Q: What does DFT (r2SCAN) give for dimanganese nitride (Mn2N) in P-31m (spins up-up-down)?
A: The computed band gap is 0.00 eV.

Task: estimate the evGW@r2SCAN result for AlGaZnSe2TeS in P1.
Answer: computed band gap 2.92 eV

Task: estimate the HISS result for MgBi2O4 in C2/m.
Answer: computed band gap 3.29 eV

Task: estimate the HSE06+D3(BJ) result for H5AsCl2 in Imm2.
Answer: computed band gap 6.11 eV

Task: estimate the DFT-PBEsol result for SnHg3STe3 in P3m1 (on the lattice of SnCd3STe3).
Answer: computed band gap 0.00 eV

Task: estimate the DFT-PBEsol result for SiC in P3m1.
Answer: computed band gap 1.63 eV
In experiments on SiC (3C), the band gap is 2.3 eV (indirect; same value listed for 0 K and room temperature).

Q: What does HSE06+D3(BJ) give for ZrSn2S6 in P-3m1?
A: The computed band gap is 1.87 eV.

Task: estimate the sX-LDA result for HfPbS3 in R3c.
Answer: computed band gap 1.43 eV

Q: What does WC give for AlNiRu2 in Fm-3m (+1% biaxial strain in the (001) plane)?
A: The computed band gap is 0.00 eV.

Task: estimate the mBEEF result for LaTeSe2O in P4/nmm.
Answer: computed band gap 0.00 eV

Task: estimate the hybrid DFT (HSE06) result for Mn2GeCl6 in P-31m.
Answer: computed band gap 4.32 eV

Task: estimate the DFT-PBEsol result for Sr4N4ClF in C2.
Answer: computed band gap 0.00 eV

Q: What does rev-vdW-DF2 give for ordered Mo0.25W0.75Te2 in Imm2 (-1% biaxial strain in the (010) plane)?
A: The computed band gap is 0.72 eV.

Q: What does AM05 give for Pb2MgReO6 in Fm-3m?
A: The computed band gap is 0.00 eV.

Task: estimate the hybrid DFT (HSE06) result for BiLiBaTe3 in P2_1/m.
Answer: computed band gap 1.74 eV

Task: estimate the PBEsol+SOC result for AlYB2O6 in R-3.
Answer: computed band gap 5.45 eV

Q: What does optB88-vdW give for In3La4 in R-3?
A: The computed band gap is 0.00 eV.

Task: estimate the PBEsol+DMFT result for PtFe6Mn in Pmm2 (on the lattice of MnFe6Ni).
Answer: computed band gap 0.00 eV

Q: What does hybrid DFT (HSE06) give for NiAg2W3 in P4/mmm?
A: The computed band gap is 0.00 eV.

Q: What does PBEsol+SOC give for ordered In0.5Ga0.5Sb in Cmmm?
A: The computed band gap is 0.00 eV.
Experiment gives In0.5Ga0.5Sb (alloy, F-43m) a band gap of 0.43 eV.

Task: estimate the DFT-PBEsol result for neptunium triiodide (NpI3) in P6_3/m (remark: doubtful: the gap is so narrow that the bands may be crossed or inverted).
Answer: computed band gap 0.08 eV

Task: estimate the HSE12s+SOC result for CdPb4S2Se3 in R-3m (on the lattice of Pb4MgS2Se3).
Answer: computed band gap 0.37 eV

Task: estimate the HSE12s result for Ag6CaGe2 in P4/mmm (+2% biaxial strain in the (001) plane).
Answer: computed band gap 0.00 eV

Task: estimate the hybrid DFT (HSE06) result for PtNiW2 in Pmmm.
Answer: computed band gap 0.00 eV

Task: estimate the DFT-PBEsol result for sodium pyrosilicate (Na6Si2O7) in P2/c (-1% biaxial strain in the (001) plane).
Answer: computed band gap 3.23 eV

Q: What does hybrid DFT (HSE06) give for SnCd3S3Te in Amm2?
A: The computed band gap is 0.00 eV.

Task: estimate the hybrid DFT (HSE06) result for Hf3ScC2Te2 in P-6m2.
Answer: computed band gap 0.00 eV

Q: What does HLE17 give for C3H6N8 in P-1 (at 3 GPa)?
A: The computed band gap is 4.21 eV.

Task: estimate the DFT-PBEsol result for copper pyroarsenate (Cu2As2O7) in C2/m (-1.6% uniaxial strain along [001]).
Answer: computed band gap 0.00 eV

Q: What does r2SCAN-L give for CrZrSi4C6 in Pmm2 (-1% uniaxial strain along [001])?
A: The computed band gap is 0.00 eV.

Task: estimate the HSE06+D3 result for SbAlBr6 in C2/m.
Answer: computed band gap 3.71 eV

Task: estimate the hybrid DFT (HSE06) result for HgZnMg2Se4 in Cm (-1% uniaxial strain along [100]).
Answer: computed band gap 2.01 eV